(101) surface of α-cristobalite SiO<sub>2</sub> with 4.9 Q³ silanols/nm², gain peak (mostly the antisymmetric C-H stretch of CH3 bonded to N) in the infrared difference spectrum (after less before, reacting groups only, field normal to the surface, 20 cm-1 line width) of the step Ge-O-H* + Hf(NMe2)4 → Ge-O-Hf(NMe2)3* + HNMe2 (earlier: GeCl4 binds at O-H and loses Cl as HCl, then H2O replaces the grafted group's Cl with OH, releasing HCl (three times)), slab model with a cell area of 1.6 nm²; r²SCAN+rVV10 (remark: such values missed their lab check in r2SCAN+rVV10; the product may have lower forms); ν̃_harm: 2978 cm⁻¹